Computed values

r2SCAN meta-GGA predicts that the Ir(111)/W(110)/Ir(111) heterostructure (fcc/bcc/fcc, 2 atomic planes of W) (stacking sequence from the bottom, 15:14:15 surface-cell match, coherency strain at most 1.8%, relative azimuthal rotation of close-packed rows between neighbours 11° then 11°, twin relationship between the leads) (remark: an idealized interface) has an interlayer distance between the lower Ir and W of 2.28 Å and a min. interfacial d(Ir-W) (bottom Ir to W layer) of 2.49 Å.
LC-ωPBE-D3(BJ)/SMD//B3LYP-D4 predicts that the aqueous cleavage of the Si-As bond of Si(OH)3-AsH2 (a cluster model of arsenic-doped silicon) by OH⁻ (3 extra explicit H2O, [etchant] = 1 M, associative pathway) (remark: this method missed its lab check; the change with temperature is unreliable) has a log10 of the reaction rate per bond in 1/s from the Eyring equation at 80 °C with 1 M etchant of 4.0.
r2SCAN meta-GGA predicts that interstitial He at the intrinsic stacking fault on (111) in AlAs (space group F-43m) (charge 0) (remark: not checked against measurements) has an E_seg at the most favorable fault site, negative for attraction to the fault of -0.185 eV.
ωB97M-V//PBE0-D3(BJ) gives the gas-phase reaction SiCl3(O2CH) → SiHCl3 + CO2 (remark: not checked against measurements) an enthalpy of reaction at 298 K of 62.8 kJ mol⁻¹, a ΔG_r at 298 K and 1 bar of 21 kJ mol⁻¹, a ΔG_r at 500 K and 1 bar of -8 kJ mol⁻¹ and a ΔG_r at 700 K and 1 bar of -37 kJ mol⁻¹.
rev-vdW-DF2//r2SCAN+rVV10 gives the reaction 1/2 Br2(g) → Br(surface) on Ru(0001) slab, initially bare, with Br surface coverage of 11.9 atoms per square nanometre (0.76 nm² supercell) (remark: r2SCAN+rVV10 missed its lab check; a rebuilt layer, which a real surface needn't reach) an average reaction energy from zero to this coverage of -1.39 eV and an average ΔE of reaction over the coverage range from 7.9 per nm² to the present coverage of -0.15 eV.
r2SCAN meta-GGA predicts that an O atom (bonded to 3 In and 1 Zn at 2.05 to 2.51 Å) in amorphous In-Ga-Zn oxide (In:Ga:Zn = 1:1:2) (defect-free, quenched sample 1) (remark: such values missed their lab check; a learned potential made the glass) has a NQCC C_Q for ¹⁷O of 3.32 MHz and a quadrupole asymmetry parameter η of 0.54.
r2SCAN+rVV10 predicts that wurtzite AlN with Mg on 4.17% of the cation sites and Zr on 4.17% of the cation sites (stress-free, one quasi-random Al44Mg2Zr2N48 cell, uniform polarization reversal through the layered hexagonal structure) has a saddle-point volume per cation site of 20.16 Å³, an axial ratio c/a at the transition state of 1.302 and a calculated energy gap (at the transition state) of 3.1 eV.
PBE0-D3(BJ)//ωB97X-D3(BJ) gives the gas-phase dissociative ionization e⁻ + TaEtCl4 → TaCl4⁺ + C2H5 + 2 e⁻ (remark: not checked against measurements) a thermodynamic threshold energy at 0 K of 9.31 eV.
r2SCAN meta-GGA gives an O atom (bonded to 3 In; to 4 In without the defect; 3.75 Å from the defect) at an O vacancy (charge +2; the missing O was bonded to 3 In and 1 Zn; nearest metals Zn at 2.5 Å, In at 2.6 Å, In at 2.7 Å, In at 2.7 Å and In at 3.0 Å) in amorphous ternary oxide containing indium and zinc in a mole ratio of 5 to 1 (remark: not checked against measurements; a learned potential made the glass; without the cell's charged background, about 0.2 eV higher per unit of positive charge; with the core hole its sign may differ) an initial-state oxygen 1s core-electron binding energy minus its mean value in the film without defects of 0.41 eV and an initial-state chemical shift of the O 1s XPS binding energy from the same atom's defect-free value of 0.20 eV.
ωB97M-V//ωB97X-D3(BJ) predicts that NH2 → NH + H (gas phase) (remark: not checked against measurements) has a bond dissociation energy (BDE) at 0 K of 3.96 eV.
LAK on r2SCAN geometries predicts that an O atom (bonded to 1 In, 1 Ga and 1 Zn; 2.55 Å from the defect) at interstitial H (charge -1; as H on metal; nearest metals Ga at 1.5 Å, Zn at 2.3 Å, Ga at 2.5 Å, Ga at 2.9 Å and Zn at 3.0 Å) in amorphous InGaZnO4 (remark: such values missed their lab check; a learned potential made the glass; the structure isn't a minimum in HSE06; usually not the lowest form at this charge) has a NQCC C_Q for ¹⁷O of 4.70 MHz.
r2SCAN on r2SCAN+rVV10 geometries gives the reaction Si-O + HF → Si-F + H-O of one molecule with one Si-O bond in organosilicate glass (SiCOH) with 25% of its bridges as Si-CH2-Si (Si32C16O48H32 model) (one site picked for a low-lying TS, d(Si–O) = 1.63 Å, ∠Si–O–Si = 138°, attacked Si bound to 3 O + 1 C, leaving O to 2 Si) (remark: the same calculation in r2SCAN+rVV10 missed its lab check on reaction energies; the glass is a bond-switching model) an energy change on reaction, starting from the free gas and the gas-free glass (negative when favoured) of -0.34 eV.
PBEsol on r2SCAN geometries gives silicon on an aluminum site at an I2-type (0001) stacking fault in aluminum nitride (AlN) (space group P6_3mc) (charge state +1) (remark: not checked against measurements) a dopant segregation energy at the site closest to the fault plane, taken from the side of the polar fault with the lower dopant energy, negative values meaning segregation is favored of 0.285 eV and a minimum segregation energy over sites near the planar fault, for the side of the polar fault on which the defect has the lower energy, negative if bound to the fault of 0.014 eV.
HSE06 on r2SCAN geometries gives 4H-SiC (P63mc) with a substitutional In concentration of 3.0×10²¹/cm³ (6.25% of Si lattice sites) (neutral impurity under periodic boundary conditions, hexagonal-layer site surrounded by 4 C, site-symmetry group 3m, cell held at the undoped r2SCAN lattice, without spin-orbit coupling) (remark: not checked against measurements; another form is close in energy, and other methods may prefer it; its carriers are neither clearly free nor bound) a magnetic moment per dopant atom of 0.78 μ_B, an on-site magnetic moment of indium of 0.09 μ_B and a mag. moment on the atoms bonded to In of 0.41 μ_B.
transition-state theory on ωB97M-V//r2SCAN+rVV10 gives the reaction N-H* + Ru(EtCp)2 → N-Ru(EtCp)* + EtCpH (Ru(EtCp)2 = bis(ethylcyclopentadienyl)ruthenium) at a full inhibitor layer of acetic acid (bound by AcOH + NH2* → C2H3O2* + NH3; 4.3 per nm²) on amorphous Si3N4 with 4.3 NH2 and 4.3 NH per 100 Å² of surface (surface cell area 1.16 nm², p = 10 Pa) (remark: not checked against measurements; a spectator ligand has slipped on or left its metal; its edge-sharing tetrahedra may be unusually reactive; one patch of a glass that a learned potential made; the slab has a lower form; with estimated vibrations) a log10 of net reaction events per site per second at 150 °C, disregarding competing reactions of -30.3, a log10 of net reaction events per site per second at 250 °C, disregarding competing reactions of -24.8 and a log10 of net reaction events per site per second at 350 °C, disregarding competing reactions of -21.1.
B2GP-PLYP-D3(BJ)//ωB97X-D3(BJ) gives the gas-phase dissociative ionization e⁻ + BEt2Cl → BEtCl + C2H5⁺ + 2 e⁻ (remark: not checked against measurements) a thermodynamic threshold energy at 0 K of 12.32 eV.
r2SCAN+rVV10 predicts that the etch step (*O)Si(CH3)3 + HCl(g) + H2O(g) → (*O)SiCl(CH3)2 + CH4(g) + H2O(g) (HCl replacing CH3, with H2O as the proton's relay) on TMS-capped α-cristobalite SiO2(101) (2.4 OTMS/nm², 2.4 OH/nm²) (1.63 nm² supercell) has a ZPE correction to the activation energy from the adsorbed state of -0.07 eV, a zero-point vibrational energy correction to the TS energy, with separated reactants as the zero of energy of 0.11 eV, a ZPE correction to the coadsorption energy of the two reactant molecules before reaction of 0.18 eV and a ZPE correction to the reaction energy (separated reactants → separated products) of 0.07 eV.
r2SCAN on HSE06 geometries gives F on O's site next to N on O's site in β-Ga2O3 (space group C2/m) (charge +1, spin 1/2, on the O site with 3 Ga at a mean 1.91 Å and the O site with 3 Ga at a mean 1.87 Å, about C1 symmetry, nucleus: O with 3 Ga at 1.84 to 1.97 Å, 2.69 Å from the atom with the most spin) a ¹⁷O C_Q of 5.22 MHz and a net unpaired spin inside the atomic Voronoi polyhedron of 0.060 electrons.
PBE0-D3(BJ)//ωB97X-D3(BJ) gives gaseous Si(OtBu)⁻ (triplet, anion of: (tert-butoxo)silicon) (remark: the singlet is spin-contaminated, so the true gap is probably about twice this) a singlet–triplet splitting ΔE_ST (singlet minus triplet, no ZPE) of 0.17 eV.
r2SCAN+rVV10 gives the reaction HfCp(NMe2)3 → C11H22HfN3* + H* (by C-H scission; HfCp(NMe2)3 = (cyclopentadienyl)tris(dimethylamido)hafnium) at a full inhibitor layer of iodoethane (bound by EtI → C2H5* + I*; 2.7 per nm²), less one molecule per cell, on clean copper (111) surface (surface cell area 1.48 nm²) (remark: not checked against measurements) an energy of the transition state with respect to the separated reactants of -0.43 eV, an activation barrier relative to the adsorbed state of 0.76 eV and an increase in TS energy caused by the inhibitor, relative to the uninhibited surface, each at its best site of 0.22 eV.
r2SCAN meta-GGA predicts that wurtzite Al0.67Sc0.33N with substitutional Hf (2.08% of cations) and substitutional C (2.08% of anions) (zero external stress, random alloy modelled by one Al31Sc16HfCN47 SQS, no domain walls) (remark: not checked against measurements) has a second-order elastic constant C11 of 308 GPa, a second-order elastic constant C12 of 150 GPa, a second-order elastic constant C13 of 131 GPa, a second-order elastic constant C33 of 201 GPa and a second-order elastic constant C44 of 106 GPa.
ωB97M-V//ωB97X-D3(BJ) gives gaseous AlHMeCl (name: chlorohydrido(methyl)aluminium) a vertical ionisation energy (VIE) of 10.61 eV and an adiabatic ionization energy of 9.85 eV.
harmonic transition-state theory on optB88-vdW//rev-vdW-DF2 predicts that the reaction NH3* + O* → NH2* + OH* on the Al/Co-terminated CoAl(110) surface (remark: the same calculation in rev-vdW-DF2 missed its lab check on barriers) has a log10 of the reverse rate constant in s⁻¹ at 300 °C, per site at unit coverages of 7.8.
r2SCAN+rVV10 predicts that the etch step (*Si)(*SiH)2Si(OH) + HF(g) → (*Si)(*SiH)SiF(OH) + *SiH2 (HF breaking the Si-Si chain bond) on Si(110), with one H on each top Si atom (1.25 nm² cell) (remark: this method missed its lab check on barriers) has an E_a (from the adsorbed state) of 1.84 eV, an energy of the transition state with respect to the infinitely separated reactants of 1.39 eV and a reverse barrier of 1.66 eV.
PBE0-D3(BJ)//ωB97X-D3(BJ) predicts that gaseous TaOCl (name: chlorooxotantalum) (remark: not checked against measurements) has an anion VDE of 1.83 eV.
PBE0-D3(BJ)//ωB97X-D3(BJ) gives the gas-phase addition MoO2I2 + H2 → MoH(O)(OH)I2 (remark: not checked against measurements) a ΔH_rxn at 298 K of 22.5 kJ mol⁻¹.
scalar-relativistic MP2 predicts that a two-atom system of uncharged C and Al in free space (b = 0 trajectory on the lowest electronic state found, as a function of relative translational energy) (remark: not checked against measurements) has a minimum internuclear distance at a collision energy of 1000 eV of 0.2806 Å and a minimum internuclear distance at a collision energy of 3000 eV of 0.1537 Å.
As measured, Re (hexagonal close-packed, P63/mmc) has a cohesive energy of 791 kJ/mol (enthalpy of sublimation). rev-vdW-DF2 gives Re (space group P6_3/mmc) a cohesive energy (E_coh) of 8.08 eV atom⁻¹.
TASK on r2SCAN geometries gives diamond-structure Si (Fd-3m) in which N replaces 1.85% of the atoms (N_N = 9.2×10²⁰ cm⁻³) (regular array of uncharged dopant atoms, r2SCAN-optimized cell of the undoped host, site point group 3m, spin-orbit effects omitted) (remark: not checked against measurements; another form is close in energy, and other methods may prefer it) a ΔE_VBM (doped minus undoped, host cores aligned) of -0.037 eV, a fraction of spectral weight preserved at the valence band edge of 88 %, a N-projected weight of the valence-band edge of 2.1 %, a valence-band-edge spin splitting ΔE_v (minority − majority) of -0.003 eV, a ΔE_C on doping (host-core aligned) of 0.004 eV and a Bloch character retained by the conduction band edge of 70 %.
r2SCAN+rVV10 gives Nd-doped layered hexagonal AlN (33.3% of cation sites, layers held flat) (zero stress, one Al32Nd16N48 special quasirandom structure (SQS)) a cell volume per cation of 26.60 Å³ and a lattice constant ratio (c/a) of 1.368.
HISS gives ordinary Hf–O bond in the vicinity of the interface of amorphous HfO2 on amorphous InGa3Zn2O8 (1.6 Å into the amorphous HfO2 from interface 2, total charge 0, reaction: Hf-O + HF → Hf-F + H-O) (remark: one path at one site in one model; the start was held apart, and is no minimum; not checked against measurements) an energy change of the reaction (products minus reactants) of -1.22 eV.
r2SCAN meta-GGA predicts that an In atom (bonded to 5 O; 3.89 Å from the defect) at an O vacancy holding one H (charge +1; as H on metal; the missing O was bonded to 3 In; nearest metals In at 2.0 Å, In at 2.2 Å, In at 2.5 Å, Ga at 3.4 Å and In at 3.4 Å) in amorphous In-Ga oxide (In:Ga = 1:1) (remark: not checked against measurements; a learned potential made the glass; without the cell's charged background, about 0.2 eV higher per unit of positive charge; with the core hole its sign may differ) has an initial-state indium 1s core-electron binding energy minus its mean value in the film without defects of -0.06 eV and an initial-state chemical shift of the In 1s XPS binding energy from the same atom's defect-free value of 0.24 eV.